1. orthorhombic MgCu2SiSe4 (Pmn21, No. 31), +6.75% [010]/[100] shear strain: DFT-PBEsol (remark: without LO-TO splitting) highest optical phonon frequency at Γ 408 1/cm
2. tetragonal BaInAl (I4/mmm, No. 139): DFT-PBEsol (remark: without LO-TO splitting) highest optical phonon frequency at Γ 206 1/cm
3. orthorhombic Sc3Se (Cmcm, No. 63): PET-OMAD-S (machine-learned potential) (remark: without LO-TO splitting) highest optical phonon frequency at Γ 253 1/cm
4. InAl4P4Sb (R3m): DFT-PBEsol (remark: without LO-TO splitting) highest optical phonon frequency at Γ 449 1/cm
5. BaCa2SeO6 (R-3), +1% biaxial strain in the (0001) plane: DFT-HSE06 (remark: without LO-TO splitting) highest optical phonon frequency at Γ 702 1/cm
6. Mg3CdO4 (Pmmm), +1.5% uniaxial strain along [100], other dimensions held: DFT-r2SCAN (remark: without LO-TO splitting) highest optical phonon frequency at Γ 577 1/cm
7. monoclinic K2GaBiO4 (P2/m, No. 10): DFT-r2SCAN (remark: without LO-TO splitting) highest optical phonon frequency at Γ 504 1/cm
8. SrZrAu2 (P4/mmm): DFT-HSE06 (remark: without LO-TO splitting) highest optical phonon frequency at Γ 147 1/cm
9. In2TeSe (P4mm): optB88-vdW (remark: without LO-TO splitting) highest optical phonon frequency at Γ 122 1/cm
10. rhombohedral Pb3MgSe2Te2 (R3m, No. 160), (10-10)-plane biaxial strain: +1%: SevenNet-0 (machine-learned potential) (remark: without LO-TO splitting) highest optical phonon frequency at Γ 199 1/cm
11. PtSe2 (R-3m), at 0.5 GPa: HSE06+D3(BJ) (remark: without LO-TO splitting) highest optical phonon frequency at Γ 246 1/cm
12. rhombohedral Hf2Mn3Ir (R-3m, No. 166), (11-20)-plane biaxial strain: -2%: DFT-PBEsol (remark: not the ground state; doubtful; without LO-TO splitting) highest optical phonon frequency at Γ 337 1/cm
13. WMoPt4 (P4/mmm), +2.4% uniaxial strain along [001]: DFT-PBEsol (remark: without LO-TO splitting) highest optical phonon frequency at Γ 230 1/cm
14. rhombohedral Pb3SnS4 (R-3m, No. 166), (0001)-plane biaxial strain: +1.2%: SevenNet-0 (machine-learned potential) (remark: without LO-TO splitting) highest optical phonon frequency at Γ 229 1/cm
15. YSi2 (P6/mmm), +3.6% shear strain between [0001] and [1-100]: DFT-r2SCAN (remark: without LO-TO splitting) highest optical phonon frequency at Γ 406 1/cm
16. trigonal RbPbTlBr6 (P312, No. 149), (11-20)-plane biaxial strain: +0.75%: DFT-r2SCAN (remark: without LO-TO splitting) highest optical phonon frequency at Γ 145 1/cm